Crystal, Symmetry, Case, Theory, Remark, Result
InGaTe3, P6_3/mmc, -, MACE-MPA-0 (machine-learned potential), -, energy of formation -0.14 eV/atom
Zn8S3Se3Te2, P3m1, -, PET-OMat-S (machine-learned potential), -, bulk modulus 55 GPa
AuAsO2, R-3m, -, DFT-PBE, doubtful: it includes the strain energy of another functional's geometry, energy of formation -0.39 eV/atom
Ca2OF2, Cmmm, under 4.5 GPa pressure, DFT (LDA), doubtful, hole mass (harmonic mean over directions) 2.472 m_e